First-principles data

At the optB88-vdW level, L12-ordered Au$_{3}$Cu shows a mean carrier speed at the Fermi energy of 8.483 10⁵ m/s.
According to AM05, Ti$_{3}$Sn [Pm$\bar{3}$m] (remark: doubtful) has a mean carrier speed at the Fermi energy of 1.902 10⁵ m/s.
According to vdW-DF-C09, WCo2Ni [P4/mmm] has a mean carrier speed at the Fermi energy of 2.389 10⁵ m/s.
According to PBEsol, BaAu$_{2}$ [P6/mmm] (constrained to the BaGe$_{2}$ lattice) (remark: doubtful) has a mean carrier speed at the Fermi energy of 5.206 10⁵ m/s.
According to PBEsol, CaIn$_{2}$Sb [P4/mmm] (remark: doubtful) has a mean carrier speed at the Fermi energy of 7.538 10⁵ m/s.
At the MS2 level, TaZnGa$_{2}$ [P4/mmm] (constrained to the TaZnAl$_{2}$ lattice) (remark: doubtful) shows a mean carrier speed at the Fermi energy of 6.125 10⁵ m/s.
According to LDA, L12 PtCu$_{3}$ (remark: doubtful) has a mean carrier speed at the Fermi energy of 5.130 10⁵ m/s.
According to rSCAN, PtCoGeSi [P4mm] (on the lattice of PtTiGeSi) has a mean carrier speed at the Fermi energy of 2.573 10⁵ m/s and a largest local spin magnetic moment μ$_{spin}$ of 0.980 Bohr magnetons.
At the TM level, CaZn2Ga [R-3m] (remark: doubtful) shows a mean carrier speed at the Fermi energy of 6.932 10⁵ m/s.
At the LDA+SOC level, SiPd2 [I4/mmm] (+3.38% shear strain between [100] and [001]) (remark: doubtful) shows a mean carrier speed at the Fermi energy of 7.584 10⁵ m/s.
At the rev-vdW-DF2 level, CaAl$_{2}$Sb [P4/mmm] (constrained to the CaIn$_{2}$Sb lattice) (remark: doubtful) shows a mean carrier speed at the Fermi energy of 6.757 10⁵ m/s.
According to SCAN, alpha-Ta$_{2}$C [P$\bar{3}$m1] (biaxial ε$_{∥}$ = -1.5%, (10$\bar{1}$0) plane) (remark: doubtful) has a mean carrier speed at the Fermi energy of 4.409 10⁵ m/s.
According to HSEsol, ScSb [Pm$\bar{3}$m] (remark: doubtful) has a mean carrier speed at the Fermi energy of 3.195 10⁵ m/s.
At the BLYP level, V$_{2}$CrFe [Fm$\bar{3}$m] (constrained to the V$_{2}$MoFe lattice) (remark: doubtful) shows a mean carrier speed at the Fermi energy of 2.191 10⁵ m/s.
According to SCAN, HfNb$_{2}$In [P4/mmm] (remark: doubtful) has a mean carrier speed at the Fermi energy of 2.719 10⁵ m/s.
At the OFR2 level, VMnAl$_{2}$ [P4/mmm] (remark: doubtful) shows a mean carrier speed at the Fermi energy of 2.883 10⁵ m/s.
At the LDA level, PdTe [P6$_{3}$mc] (remark: doubtful) shows a mean carrier speed at the Fermi energy of 5.237 10⁵ m/s.
According to HSE12s, TiRh [P4/mmm] (-1.5% uniaxial strain along [001]) has a mean carrier speed at the Fermi energy of 5.459 10⁵ m/s.
At the PBEsol+D3(BJ) level, HgSbAs [P3m1] (remark: doubtful) shows a mean carrier speed at the Fermi energy of 8.450 10⁵ m/s.
According to r²SCAN, ZrZnPbAl [Pmmm] (biaxial ε$_{∥}$ = -0.8%, (001) plane) (remark: doubtful) has a mean carrier speed at the Fermi energy of 6.153 10⁵ m/s.
At the PBEsol level, NbPt [R-3m] (remark: doubtful) shows a mean carrier speed at the Fermi energy of 5.883 10⁵ m/s.
At the WC level, ReMn$_{2}$Ga [Fm$\bar{3}$m] shows a mean carrier speed at the Fermi energy of 2.561 10⁵ m/s.
According to MS-PBEl, CrS [P6$_{3}$/mmc] (remark: not the ground state; doubtful) has a mean carrier speed at the Fermi energy of 2.905 10⁵ m/s.
According to HSE06, Y2ZnSi [P4/mmm] has a mean carrier speed at the Fermi energy of 4.761 10⁵ m/s.